Simulation summary

compound & symmetry & case & functional & calculated electronic band gap [eV] \\
\hline
SO$_{2}$ & #19 & +3% shear strain between [001] and [010] & TASK & 3.58 \\
TiSnO & #156 & on the lattice of HfSnO & r2SCAN+rVV10 & 0.00 \\